HSE06+SOC predicts that holes in the valence band of lucabindiite (KAs4O6Cl) has a thermopower S with 1e+18 carriers/cm³ at 600 K of 755 μV/K, a thermopower S with 1e+19 carriers/cm³ at 600 K of 556 μV/K, a thermopower S with 1e+20 carriers/cm³ at 600 K of 358 μV/K and a thermopower S with 1e+21 carriers/cm³ at 600 K of 162 μV/K.
r²SCAN+SOC predicts that holes in the valence band of KNaSO4 in P3m1 (remark: The holes are so heavy that they may hop rather than move in bands, which the calculation assumes) has a thermopower S with 1e+18 carriers/cm³ at 600 K of 862 μV/K, a thermopower S with 1e+19 carriers/cm³ at 600 K of 664 μV/K, a thermopower S with 1e+20 carriers/cm³ at 600 K of 465 μV/K and a thermopower S with 1e+21 carriers/cm³ at 600 K of 266 μV/K.
r²SCAN+SOC gives holes in the valence band of yttrium sulfide (YS2) in C2/m a thermopower S with 1e+18 carriers/cm³ at 600 K of 717 μV/K, a thermopower S with 1e+19 carriers/cm³ at 600 K of 519 μV/K, a thermopower S with 1e+20 carriers/cm³ at 600 K of 323 μV/K and a thermopower S with 1e+21 carriers/cm³ at 600 K of 148 μV/K.
r²SCAN+SOC gives holes in the valence band of Be2(BO3)F in R-3c a thermopower S with 1e+18 carriers/cm³ at 600 K of 766 μV/K, a thermopower S with 1e+19 carriers/cm³ at 600 K of 568 μV/K, a thermopower S with 1e+20 carriers/cm³ at 600 K of 371 μV/K and a thermopower S with 1e+21 carriers/cm³ at 600 K of 190 μV/K.
HSE06+SOC gives holes in the valence band of LaSb3O9 in Cmcm a thermopower S with 1e+18 carriers/cm³ at 600 K of 701 μV/K, a thermopower S with 1e+19 carriers/cm³ at 600 K of 502 μV/K, a thermopower S with 1e+20 carriers/cm³ at 600 K of 304 μV/K and a thermopower S with 1e+21 carriers/cm³ at 600 K of 113 μV/K.
r²SCAN+SOC predicts that negative charge carriers (e⁻) in yttrium aluminum tungsten oxide (YAlWO6) in P-31c has a thermopower S with 1e+18 carriers/cm³ at 600 K of -648 μV/K, a thermopower S with 1e+19 carriers/cm³ at 600 K of -450 μV/K, a thermopower S with 1e+20 carriers/cm³ at 600 K of -261 μV/K and a thermopower S with 1e+21 carriers/cm³ at 600 K of -117 μV/K.
HSE06+SOC predicts that holes in the valence band of lanthanum iridium boride (LaIr4B4) in P42/n has a thermopower S with 1e+18 carriers/cm³ at 600 K of 8 μV/K, a thermopower S with 1e+19 carriers/cm³ at 600 K of 8 μV/K, a thermopower S with 1e+20 carriers/cm³ at 600 K of 7 μV/K and a thermopower S with 1e+21 carriers/cm³ at 600 K of 5 μV/K.
HSE06+SOC gives holes in the valence band of ZnAlON in Pmc21 a thermopower S with 1e+18 carriers/cm³ at 600 K of 693 μV/K, a thermopower S with 1e+19 carriers/cm³ at 600 K of 494 μV/K, a thermopower S with 1e+20 carriers/cm³ at 600 K of 297 μV/K and a thermopower S with 1e+21 carriers/cm³ at 600 K of 115 μV/K.
r²SCAN+SOC gives holes in the valence band of barium calcium oxide (Ba3CaO4) in Amm2 a thermopower S with 1e+18 carriers/cm³ at 600 K of 750 μV/K, a thermopower S with 1e+19 carriers/cm³ at 600 K of 552 μV/K, a thermopower S with 1e+20 carriers/cm³ at 600 K of 357 μV/K and a thermopower S with 1e+21 carriers/cm³ at 600 K of 178 μV/K.
HSE06+SOC gives holes in the valence band of orthorhombic CdP2 a thermopower S with 1e+18 carriers/cm³ at 600 K of 658 μV/K, a thermopower S with 1e+19 carriers/cm³ at 600 K of 461 μV/K, a thermopower S with 1e+20 carriers/cm³ at 600 K of 276 μV/K and a thermopower S with 1e+21 carriers/cm³ at 600 K of 142 μV/K.
r²SCAN+SOC predicts that negative charge carriers (e⁻) in yttrium bismuth oxide (Y3BiO7) in Cmcm has a thermopower S with 1e+18 carriers/cm³ at 600 K of -540 μV/K, a thermopower S with 1e+19 carriers/cm³ at 600 K of -343 μV/K, a thermopower S with 1e+20 carriers/cm³ at 600 K of -162 μV/K and a thermopower S with 1e+21 carriers/cm³ at 600 K of -47 μV/K.
HSE06+SOC gives negative charge carriers (e⁻) in stannite Cu2ZnSiS4 in I-42m a thermopower S with 1e+18 carriers/cm³ at 600 K of -409 μV/K, a thermopower S with 1e+19 carriers/cm³ at 600 K of -220 μV/K and a thermopower S with 1e+20 carriers/cm³ at 600 K of -96 μV/K.
r²SCAN+SOC gives holes in the valence band of Cd2Ge2AsP3 in C2 (remark: The undoped crystal's own electrons and holes change the coefficient by 10 μV/K or more up to 10¹⁸ per cm³ at 900 K, and the second set's often at heavier doping and lower temperature too. Those values hang on the gap, and on giving electrons and holes the same relaxation time. r2SCAN usually makes a gap too narrow. HSE06 gives these bands a gap of 1.34 eV) a thermopower S with 1e+18 carriers/cm³ at 600 K of 542 μV/K, a thermopower S with 1e+19 carriers/cm³ at 600 K of 351 μV/K, a thermopower S with 1e+20 carriers/cm³ at 600 K of 196 μV/K and a thermopower S with 1e+21 carriers/cm³ at 600 K of 91 μV/K.
r²SCAN+SOC gives electrons in Y3In3HfSe8 in R-3m (remark: The undoped crystal's own electrons and holes change the coefficient by 10 μV/K or more up to 10¹⁹ per cm³ at 600 K and up to 10¹⁹ at 900 K, and the second set's often at heavier doping and lower temperature too. Those values, of which some even have their sign reversed, hang on the gap, and on giving electrons and holes the same relaxation time. r2SCAN usually makes a gap too narrow. HSE06 gives these bands a gap of 0.60 eV) a thermopower S with 1e+18 carriers/cm³ at 600 K of -5 μV/K, a thermopower S with 1e+19 carriers/cm³ at 600 K of -335 μV/K, a thermopower S with 1e+20 carriers/cm³ at 600 K of -179 μV/K and a thermopower S with 1e+21 carriers/cm³ at 600 K of -54 μV/K.
r²SCAN+SOC predicts that electrons in Ga3AlP4 in I-42m has a thermopower S with 1e+18 carriers/cm³ at 600 K of -618 μV/K, a thermopower S with 1e+19 carriers/cm³ at 600 K of -420 μV/K, a thermopower S with 1e+20 carriers/cm³ at 600 K of -230 μV/K and a thermopower S with 1e+21 carriers/cm³ at 600 K of -87 μV/K.
HSE06+SOC predicts that electrons in SbO(PO4) in C2/c has a thermopower S with 1e+18 carriers/cm³ at 600 K of -521 μV/K, a thermopower S with 1e+19 carriers/cm³ at 600 K of -325 μV/K, a thermopower S with 1e+20 carriers/cm³ at 600 K of -146 μV/K and a thermopower S with 1e+21 carriers/cm³ at 600 K of -43 μV/K.
HSE06+SOC gives electrons in Cu2TeSe3 in Cc a thermopower S with 1e+18 carriers/cm³ at 600 K of -553 μV/K, a thermopower S with 1e+19 carriers/cm³ at 600 K of -358 μV/K, a thermopower S with 1e+20 carriers/cm³ at 600 K of -191 μV/K and a thermopower S with 1e+21 carriers/cm³ at 600 K of -85 μV/K.
r²SCAN+SOC gives holes in the valence band of defect chalcopyrite ZnAl2Te4 a thermopower S with 1e+18 carriers/cm³ at 600 K of 604 μV/K, a thermopower S with 1e+19 carriers/cm³ at 600 K of 407 μV/K, a thermopower S with 1e+20 carriers/cm³ at 600 K of 220 μV/K and a thermopower S with 1e+21 carriers/cm³ at 600 K of 84 μV/K.
r²SCAN+SOC predicts that holes in CsNaSe in P4/nmm has a thermopower S with 1e+18 carriers/cm³ at 600 K of 646 μV/K, a thermopower S with 1e+19 carriers/cm³ at 600 K of 449 μV/K, a thermopower S with 1e+20 carriers/cm³ at 600 K of 260 μV/K and a thermopower S with 1e+21 carriers/cm³ at 600 K of 133 μV/K.
r²SCAN+SOC gives holes in the valence band of Ag2Hf(PO4)2 in P-3 (remark: The holes are so heavy that they may hop rather than move in bands, which the calculation assumes) a thermopower S with 1e+18 carriers/cm³ at 600 K of 845 μV/K, a thermopower S with 1e+19 carriers/cm³ at 600 K of 646 μV/K, a thermopower S with 1e+20 carriers/cm³ at 600 K of 448 μV/K and a thermopower S with 1e+21 carriers/cm³ at 600 K of 248 μV/K.
r²SCAN+SOC predicts that holes in the valence band of hafnium iridium boride (Hf3Ir5B2) in P4/mbm (remark: The undoped crystal's own electrons and holes change the coefficient by 10 μV/K or more up to 10²¹ per cm³ at 300 K, up to 10²¹ at 600 K and up to 10²¹ at 900 K, and the second set's often at heavier doping and lower temperature too. Those values, of which some even have their sign reversed, hang on the overlap, and on giving electrons and holes the same relaxation time. r2SCAN can close a real gap. HSE06 gives these bands no gap) has a thermopower S with 1e+18 carriers/cm³ at 600 K of -2 μV/K, a thermopower S with 1e+19 carriers/cm³ at 600 K of -2 μV/K, a thermopower S with 1e+20 carriers/cm³ at 600 K of -2 μV/K and a thermopower S with 1e+21 carriers/cm³ at 600 K of -2 μV/K.
r²SCAN+SOC gives negative charge carriers (e⁻) in magnesium tungsten nitride (Mg3WN3) in Cmcm (remark: The undoped crystal's own electrons and holes change the coefficient by 10 μV/K or more up to 10²⁰ per cm³ at 300 K, up to 10²⁰ at 600 K and up to 10²¹ at 900 K, and the second set's often at heavier doping and lower temperature too. Those values, of which some even have their sign reversed, hang on the overlap, and on giving electrons and holes the same relaxation time. r2SCAN can close a real gap) a thermopower S with 1e+18 carriers/cm³ at 600 K of -3 μV/K, a thermopower S with 1e+19 carriers/cm³ at 600 K of -3 μV/K, a thermopower S with 1e+20 carriers/cm³ at 600 K of -4 μV/K and a thermopower S with 1e+21 carriers/cm³ at 600 K of 5 μV/K.
r²SCAN+SOC predicts that holes in NdIrSi3 in I4mm (remark: The undoped crystal's own electrons and holes change the coefficient by 10 μV/K or more up to 10²¹ per cm³ at 300 K, up to 10²¹ at 600 K and up to 10²¹ at 900 K, and the second set's often at heavier doping and lower temperature too. Those values hang on the overlap, and on giving electrons and holes the same relaxation time. In the DFT code and without spin-orbit coupling, HSE06 gives these bands no gap) has a thermopower S with 1e+18 carriers/cm³ at 600 K of 4 μV/K, a thermopower S with 1e+19 carriers/cm³ at 600 K of 4 μV/K, a thermopower S with 1e+20 carriers/cm³ at 600 K of 4 μV/K and a thermopower S with 1e+21 carriers/cm³ at 600 K of 6 μV/K.
r²SCAN+SOC predicts that holes in the valence band of β-Er2Si2O7 has a thermopower S with 1e+18 carriers/cm³ at 600 K of 797 μV/K, a thermopower S with 1e+19 carriers/cm³ at 600 K of 598 μV/K, a thermopower S with 1e+20 carriers/cm³ at 600 K of 401 μV/K and a thermopower S with 1e+21 carriers/cm³ at 600 K of 214 μV/K.